DFT results

amorphous oxide with a metal composition of In:Ga:Zn = 5:1:6, O atom (bonded to 3 In and 1 Zn; 3.82 Å from the defect) at interstitial H (charge -1; as H on metal; nearest metals In at 1.8 Å, Zn at 2.2 Å, Zn at 2.5 Å, Zn at 3.2 Å and In at 3.3 Å) / r²SCAN (remark: not checked against measurements; a learned potential made the glass; usually not the lowest form at this charge; without the cell's charged background, about 0.2 eV higher per unit of positive charge; with the core hole its sign may differ) / O 1s binding energy shift in the initial-state approximation, relative to the O mean in the pristine film: -0.69 eV / initial-state ΔBE(O 1s) vs. the same atom without the defect: -0.20 eV
CH3CH2CH2* dissociation to CH3CH2CH* + H* at the (0001) surface of ruthenium / harmonic transition-state theory on RPBE//rev-vdW-DF2 / log10 of the forward rate coefficient in s⁻¹ at 200 °C: 13.0 / log10 of the forward rate coefficient in s⁻¹ at 300 °C: 13.1 / log10 of the forward rate coefficient in s⁻¹ at 400 °C: 13.1 / log10 of the reverse reaction rate per site in s⁻¹ at unit coverages and 300 °C: 7.0
Co(CO)2 on the (0001) surface of cobalt / optB88-vdW//rev-vdW-DF2 (remark: the same calculation in rev-vdW-DF2 missed its lab check) / formation energy relative to Co(s), CH4(g), H2O(g) and H2(g): 2.74 eV
the gas-phase reaction SiH2Br2 + HF → SiH2FBr + HBr / ωB97M(2)//PBE0-D3(BJ) / ΔH(298 K) of reaction: -45.3 kJ/mol
amorphous Al2O3 surface with an OH density of 7.2 nm⁻², reaction O-H* + Ru(tmm)(CO)3 → O-Ru(CO)3(tmm·H)* (Ru(tmm)(CO)3 = tricarbonyl(trimethylenemethane)ruthenium) at a full inhibitor layer of bis(dimethylamino)dimethylsilane (bound by SiMe2(NMe2)2 + H* → SiC4H12N* + C2H7N; 1.8 per nm²), 1.11 nm² periodic slab, gas held at 10 Pa / transition-state theory on rev-vdW-DF2//r²SCAN+rVV10 (remark: not checked against measurements; an unconfirmed saddle; one patch of a glass that a learned potential made; the product can fall back, so it assumes a further step that takes 1 s; the slab has a lower form; with estimated vibrations) / log10 of the net turnover frequency in s⁻¹ at 150 °C, neglecting competing reactions: -26.0 / log10 of the net turnover frequency in s⁻¹ at 250 °C, neglecting competing reactions: -23.7 / log10 of the net turnover frequency in s⁻¹ at 350 °C, neglecting competing reactions: -22.2
cadmium-doped InP (F-43m) with a dopant concentration of 3.1×10²⁰ atoms/cm³ (1.56% of the indium replaced), periodically repeated neutral impurity, at the pure host's r2SCAN+rVV10 lattice constants, SOC not included / TASK on r²SCAN geometries (remark: not checked against measurements) / scattering potential of the dopant for valence band holes (product of cell volume and r.m.s. matrix element, wave vector change 0.46 Å⁻¹, 0.16 eV from the band edge): 48 eV Å³
InGaZnO4 (P2/m), Al on Zn's site next to a vacancy of In, Ga and Zn ordered in rows, charge -2, on the In site with 6 O at 2.15 to 2.21 Å, atom: Al with 4 O at 1.75 to 1.83 Å, part of the defect / PBEsol ΔSCF on r²SCAN geometries (remark: such values missed their lab check, which had only other elements) / Al 2p binding energy minus that of aluminum substituting for gallium in charge state 0: -0.39 eV
the reaction Ir(acac)* + H* → Ir* + Hacac* on Si-terminated IrSi(011) (axes b < a < c), Hacac: acetylacetone (enol), acac: acetylacetonate / RPBE//rev-vdW-DF2 (remark: this method puts whole depositions too far uphill) / ΔE_rxn (species adsorbed separately): 0.64 eV
interstitial C at the coincidence interface of Si-terminated CoSi2(111) with N-terminated wurtzite AlN(000-1), one solute atom per 1.10 nm², matched at 9:13 surface cells, rotated by 13.9°, AlN strained by 0.7% and 0.7% / r²SCAN (remark: this method missed its lab check; an idealized interface, with no sites tried inside the AlN; the conductor would break within itself first; includes a transfer of charge that parted faces wouldn't have) / free-surface minus interface segregation energy per solute atom (Rice-Wang, negative = embrittling), with the solute on the AlN fracture surface: -1.86 eV / solute effect on work of separation, ΔW_sep per unit area, solute on the AlN cleavage surface: -0.27 J/m²
ThCr2Si2-type Pd2LaAs2, relaxed using the r2SCAN functional / r²SCAN / mean Fermi velocity v_F: 6.59 ×10⁵ m/s
free pair of neutral nickel and lutetium atoms, lowest electronic state found, head-on collision, vs. center-of-mass energy / scalar-relativistic LDA (remark: not checked against measurements) / distance of closest approach at 1000 eV: 0.638 Å / distance of closest approach at 3000 eV: 0.4645 Å
otherwise H-covered 4H-SiC(0001) with bilayer steps, reaction SiCl4(g) → SiCl3* + Cl* (dissociative adsorption) at two neighbouring atoms of a step's edge (bare C and bare C), 2.62 nm² cell / r²SCAN+rVV10 / Si-C bond length of the newly formed bond in the product: 1.95 Å / Cl-C bond length of the newly formed bond in the product: 1.83 Å
ferroelectric lithium metatantalate (R3c), Sb-on-Li substitution / DD-RSH-CAM / (+2/+4) level relative to the valence band maximum: 4.16 eV / (+2/+4) level's depth below the conduction band minimum: 2.46 eV
CuAl2 (copper dialuminide) (I4/mcm), missing Cu atom / GGA-PBEsol (remark: the same calculation in r2SCAN missed its lab check on diffusion in compounds) / effective formation energy at 300 °C and exact stoichiometry: 0.84 eV
the fifth transition state in the aqueous cleavage of the Si-N bond of Si(NH2)3-N(SiH3)2 (a cluster model of silicon nitride) by two HF, 3 further explicit waters, etchant at 1 mol/L, its parts already together, associative path; at this point: Si-N breaks / ωB97M-V/SMD//B3LYP-D4 / Wiberg bond order (WBO) of the silicon–nitrogen bond to the leaving group: 0.14 / IAO charge on the central Si atom: 1.83 e / leaving N atom charge (IAO): -1.14 e
Ir(111)-(2×2) with 0.25 ML of O in fcc sites, surface Ir atom (bonded to 9 Ir, and to S of the adsorbate; 1.1 Å below the adsorbate-free surface's top heavy atom) beside intact adsorbed BuSH, surface coverage 0.98 nm⁻² / RPBE ΔSCF on r²SCAN+rVV10 geometries (remark: its lab check passed, but had no case like this) / Ir 4f7/2 binding energy (referenced to the Fermi level, calibrated to one measured line): 60.49 eV / Ir 4f7/2 binding energy shift relative to the substrate peak: -0.31 eV
free pair of neutral carbon and chlorine atoms, screened-to-unscreened ratio of the internuclear potential, for the lowest state found / scalar-relativistic r²SCAN (remark: not checked against measurements) / screening function at r = 0.8 Å: 0.0370 / screening function at r = 0.9 Å: 0.0231 / screening function at r = 1 Å: 0.0132 / screening function at r = 1.1 Å: 0.00640 / screening function at r = 1.2 Å: 0.00186 / screening function at r = 1.3 Å: -0.00109
gaseous SiFCl, name: chlorofluorosilylene / ωB97M-V without VV10//ωB97X-D3(BJ) / dipole moment μ: 1.21 D / mean static electronic polarizability ⟨α⟩: 6.47 Å³
zincblende GeSi, Pb-on-Si substitution, ordered approximant, 1×10²⁶ neutral defects/m³ / PBEsol (partly with r²SCAN force constants) + T-matrix and Boltzmann transport (remark: the same calculation in r2SCAN missed its lab check; the real, disordered material conducts heat much less well) / mode-averaged phonon-defect scattering rate at 0.5 THz with only the interatomic force constants (IFCs) perturbed: 0.0035 ns⁻¹ / mode-averaged phonon-defect scattering rate at 1 THz with only the interatomic force constants (IFCs) perturbed: 0.062 ns⁻¹ / mode-averaged phonon-defect scattering rate at 1.5 THz with only the interatomic force constants (IFCs) perturbed: 0.50 ns⁻¹ / mode-averaged phonon-defect scattering rate at 2 THz with only the interatomic force constants (IFCs) perturbed: 16 ns⁻¹ / mode-averaged phonon-defect scattering rate at 3 THz with only the interatomic force constants (IFCs) perturbed: 42 ns⁻¹ / mode-averaged phonon-defect scattering rate at 4 THz with only the interatomic force constants (IFCs) perturbed: 33 ns⁻¹
amorphous SiO2 on amorphous InGaZnO4, O atom (bonded to 1 Ga at 1.83 Å and 3 Zn at 2.02 to 2.27 Å; 6.9 Å into the amorphous InGaZnO4 from the interface) in a stack / r²SCAN ΔSCF on HSE06 geometries (remark: atoms' shifts narrowly missed their lab check; one small model of the interface) / ΔBE(O 1s) vs. the amorphous InGaZnO4 interior mean: 0.15 eV
Zr:HfO2, tetragonal P42/nmc, 25% cation-site substitution, dopants ordered into adjacent cation planes in turn perpendicular to the polar-phase c axis, fully relaxed Hf24Zr8O64 supercell / r²SCAN+rVV10 / average effective coordination number of Zr: 6.8 / mean bond length at Zr sites: 2.158 Å / average effective coordination number of Hf: 6.6 / mean bond length at Hf sites: 2.139 Å / average effective coordination number of O: 3.3 / mean bond length at O sites: 2.144 Å
amorphous indium gallium oxide (In:Ga = 1:1 in atomic ratio) with interstitial hydrogen, -1 charge state, OH with O bonded to Ga (1.92 Å) and In×2 (2.21/2.65 Å), d(H···O) = 1.54 Å to the next O / r²SCAN (remark: a learned potential made the glass; this method's wavenumbers just missed their lab check) / harmonic vibrational frequency of the O-H stretch: 2748 cm-1 / length of the O–H bond: 1.013 Å / net atomic charge of H from Bader analysis: 0.61 e
wurtzite Al0.67Sc0.33N with Y on 8.33% of the cation sites, (0001) film at -3% biaxial strain, one quasi-random Al28Sc16Y4N48 cell, lowest unconstrained path found for polarization reversal in 48 formula units / HSE06 on r²SCAN+rVV10 geometries / computed band-gap energy (at the transition state): 4.2 eV
gas-phase dissociation Ta(O)Me2⁺ → Ta(O)Me + CH3⁺ / ωB97M-V//ωB97X-D3(BJ) (remark: not checked against measurements; spin-contaminated) / reaction energy for dissociation at 0 K: 5.77 eV